Calculated properties

## tantalum molybdenum sulfide TaMoS4 (#187)
PBE+D3(BJ) results
density of states N(E) averaged over approximately EF ± 0.2 eV: 0.387 states/eV per atom
G_Hill: 36.82 GPa
Hill Young's modulus EH: 91.99 GPa
elastic tensor component C11: 212.7 GPa
elastic tensor component C12: 61.92 GPa
elastic tensor component C13: 8.86 GPa